Computed values

Calculations on RbLuTe$_{2}$ (space group R$\bar{3}$m) with r²SCAN yield an electron effective mass of 0.46 electron masses.